Simulation summary

rhombohedral Sb2Te3, Si_Te, on the 3a site with 6 Sb neighbours at a mean 3.17 Å
functional: r2SCAN+rVV10
silicon Bader net charge at a total defect charge of -2: -0.33 e

amorphous-phase SiO2, θ(F) = 4.1 nm⁻², top Si atom (originally bonded to 3 O and 1 F) carrying 1 C2H5 (the surface has 1 F fewer), 1.45 nm² cell
functional: r2SCAN+rVV10
remark: one patch of a glass that a learned potential made
atoms-in-molecules (AIM) Bader charge of Si: 3.25 e
total Bader charge on the ligands: -0.69 e
outward displacement Δz of the silicon atom: 0.07 angstrom
d_min(Si–surface): 1.63 angstrom
remaining surface coordination of the Si atom, ligands excluded: 3

Pb2ZrTiO6 (R3m), Si_Zr
functional: r2SCAN
silicon Bader net charge at a total defect charge of +2: 3.30 e
silicon Bader net charge at a total defect charge of 0: 3.29 e

CdI2-type HfS2, Si_i
functional: r2SCAN+rVV10
remark: the guest may have taken a host atom's site
silicon Bader net charge at a total defect charge of +4: 2.62 e
silicon Bader net charge at a total defect charge of +2: 1.62 e

ferroelectric orthorhombic ZrO2, Si_i
functional: r2SCAN
remark: this charge state isn't settled
silicon Bader net charge at a total defect charge of -1: 0.91 e
silicon Bader net charge at a total defect charge of -2: 0.07 e

cubic CeO2, Si_i
functional: r2SCAN
silicon Bader net charge at a total defect charge of +4: 3.29 e